| Compound | Case | Method | Remark | Change in spin moment of the ferromagnetic slab upon adsorption [μB per molecule] |
|---|---|---|---|---|
| pristine Ni(111) | ordered monolayer of the thiol C18H38S (R-SH → RS* + ½ H2, R = octadecyl), Γ = 4.81 molecules nm⁻², 1/cell | BEEF-vdW on rev-vdW-DF2 geometries | not checked against measurements; uncertain by about 0.2 μB | -0.4 |